Computed values

Task: estimate the PBEsol on r2SCAN+rVV10 geometries result for a freestanding ZrO₂ membrane with (001) faces and 6 cation layers, derived from the antipolar orthorhombic Pbca polymorph (indexed on a 10.1 × 5.3 × 5.1 Å cell, bare, doped with 2 N for O and 1 O vacancy per 53 Å² cell, dopants in the second cation layer) (remark: not checked against measurements; includes a lasting rearrangement of the host; includes a move of the O vacancy to the surface).
Answer: energy of solution of nitrogen from NH₃, releasing H₂O 2.332 eV per N and Δ(E_vac,near − E_vac,far) on doping (faces near to and far from the dopants) 0.66 eV